compound & case & functional & remark & non-dissociative adsorption energy (negative if bound) [eV] \\
\hline
NH2-terminated α-cristobalite SiO2(101) (4.9 NH2/nm²) & butanethiol adsorbed, A = 1.63 nm² per cell & rev-vdW-DF2//r2SCAN+rVV10 & not checked against measurements; the slab has a lower form; the surface is metastable, as it has a lower form & -0.59 \\
a-Si3N4 with 4.3 NH2/nm² and 4.3 NH/nm² & HfI4 adsorbed on a full inhibitor layer of acetylacetone (enol) (bound by Hacac + NH2* → C5H7O2* + NH3; 3.4 per nm²), A = 1.16 nm² per cell & HSE06-D3(BJ)//r2SCAN+rVV10 & not checked against measurements; one patch of a glass that a learned potential made; the slab has a lower form & -1.71 \\
pristine Cu(111) & HfCl4 adsorbed on a full inhibitor layer of acetic acid (bound by AcOH → C2H3O2* + ½ H2; 6.7 per nm²), A = 1.48 nm² per cell & rev-vdW-DF2//r2SCAN+rVV10 & not checked against measurements; the inhibitors move aside, over an unknown barrier & -0.76 \\
clean (100)-oriented TiN surface & (diethylamino)trimethylsilane adsorbed, A = 1.16 nm² per cell & RPBE//r2SCAN+rVV10 & not checked against measurements & 0.88 \\
bare Ru(0001) & NH3 adsorbed on a full inhibitor layer of butanethiol (bound by BuSH → C4H9S* + ½ H2; 5.7 per nm²), 1.57 nm² cell & optB88-vdW//r2SCAN+rVV10 & r2SCAN+rVV10 missed its lab check on layers' densities and losses; includes a rearrangement of the surface & 0.00 \\
amorphous Al2O3 with 7.2 OH per nm² & tetrakis(dimethylamido)hafnium adsorbed on a full inhibitor layer of (dimethylamino)trimethylsilane (bound by SiMe3(NMe2) + H* → SiC3H9* + C2H7N; 2.7 per nm²), less one molecule per cell,, 1.11 nm² cell & r2SCAN+rVV10 & not checked against measurements; one patch of a glass that a learned potential made; the slab has a lower form & -1.05 \\
pristine W(110) & HfCl4 adsorbed on a full inhibitor layer of methanesulfonic acid (bound by MeSO3H → CH3SO3* + ½ H2; 6.1 per nm²), A = 1.48 nm² per cell & optB88-vdW//r2SCAN+rVV10 & not checked against measurements & -1.13 \\
unpassivated a-HfO2 slab without adsorbates & MoCl5 adsorbed on a full inhibitor layer of aniline (bound by aniline → C6H6N* + H*; 1.7 per nm²), less one molecule per cell,, A = 1.19 nm² per cell & optB88-vdW//r2SCAN+rVV10 & not checked against measurements; includes a rearrangement of the surface; one patch of a glass that a learned potential made; the reference layer relaxed to a lower form & -2.84 \\
amorphous Ta2O5 with 4.7 OH per nm² & dichlorobis(cyclopentadienyl)hafnium adsorbed, 1.27 nm² cell & HSE06-D3(BJ)//r2SCAN+rVV10 & not checked against measurements; one patch of a glass that a learned potential made; the slab has a lower form & -1.75 \\
pristine Mo(110) & MoCl5 adsorbed on a full inhibitor layer of imidazole (bound by imidazole → C3H3N2* + ½ H2; 5.9 per nm²), A = 1.54 nm² per cell & optB88-vdW//r2SCAN+rVV10 & not checked against measurements; the adsorbed precursor is ionized, so this holds only at about one per cell & -3.60 \\
hydroxylated monoclinic ZrO2 (-111) surface with a bridging OH density of 4.5 nm⁻² & bis(ethylcyclopentadienyl)ruthenium adsorbed on a full inhibitor layer of aniline (bound by aniline + OH* → C6H6N* + H2O; 2.3 per nm²), A = 1.33 nm² per cell & HSE06-D3(BJ)//r2SCAN+rVV10 & not checked against measurements & -1.12 \\
AlN(0001) with a mixed 3:1 NH2:NH3 termination, one group on every top Al atom & bis(dimethylamino)dimethylsilane adsorbed, A = 1.00 nm² per cell & r2SCAN+rVV10 & not checked against measurements; the polar slab has an unscreened field & -0.61 \\